{"compound": "Zn₂SnO₄ (zinc orthostannate)", "space_group": "P4₁22", "system": "interstitial titanium atom (Tiᵢ)", "method": "hybrid DFT (HSE06)", "remark": "the guest may have taken a host atom's site; this charge state isn't settled", "shortest Ti–O bond length, q = +4 [Å]": 1.87, "shortest Ti–O bond length, q = +3 [Å]": 1.99}